DFT results

Formula, Space group, Case, Functional, Remark, Result
In₂AlAs₂Sb(100) surface, I4̄m2, slab thickness = 6.5 Å, r2SCAN, -, electron affinity χ 4.60 eV
Ba₃RuN₃(0001) surface, P6₃/m, slab thickness = 10.9 Å, MS1, -, electron affinity χ 2.15 eV
LaGaSbBi, P2₁, "Bi-site P (PBi), 1 out of 8", PBEsol, -, substitution energy E_sub 0.01 eV
Ni₂Fe₂CoPd₂, Pm, -, TM, doubtful: it includes the strain energy of another functional's geometry, E_f 0.07 eV/atom
TiPtSe4, -, "In substituting for Ti in a sheet, 1 in 6", HSE06, -, electron work function 5.89 eV
Co2PdSi2, P4/mbm, -, r2SCAN+rVV10, -, DOS near EF (about ±0.2 eV) 0.510 states/eV per atom
NbMoCo₄, R3̄m, "neutral Co vacancy (VCo) (site 1 of 3), 36-atom cell, chemical potentials of the pure elements", r2SCAN, doubtful, E_form 1.94 eV
CoPtNi₃(110) surface, I4mm, slab thickness = 3.6 Å, EAM (force field), -, surface formation energy 2.24 J/m2
ScTiSi, P4/nmm, -, r2SCAN, -, DOS near EF (about ±0.4 eV) 0.807 states/eV per atom
SrRh₆SbAs₃, P6̄m2, "neutral Sr self-interstitial (Srᵢ), 33-atom cell, chemical potentials of the pure elements", r2SCAN, doubtful, E_form 6.15 eV
K₂RuF₂Cl₄, C2/m, "K-site Cs (CsK), 1 out of 8", HSE06, -, calculated E_LUMO − E_HOMO 2.228 eV; cell spin magnetic moment 8 μ_B; maximum spin magnetic moment on a single atom 1.346 μ_B
MgNi2P2, I4/mmm, "(100) surface, 5.7 Å film", PBEsol, -, electron work function 4.53 eV
SrNi₂F₆(112̄0) surface, P3̄1m, slab thickness = 10.4 Å, WC, -, IP 5.68 eV
Ga₅AlP₄As₂, Pm, -, GFN1-xTB (tight binding), -, bulk modulus 65 GPa
HfTiTa₂Cr₂, C2/m, -, SevenNet-0 (machine-learned potential), -, V/N 16.4 A^3/atom
Pd₆CuAg₃Sb₂, Cm, -, PET-OMAD-S (machine-learned potential), -, "shear modulus (VRH average) 42.11 GPa; E_Hill 115.1 GPa; maximum zone-centre phonon frequency ω_max of the modelled cell 201.5 cm-1; E_mix (ref. Pd₃Ag₂Sb and Pd₃Cu₂Sb, both Cmmm) 11.09 meV atom⁻¹; Poisson's ratio from the Hill-averaged bulk and shear moduli 0.367; aggregate compressional wave velocity VP 4.240 km/s"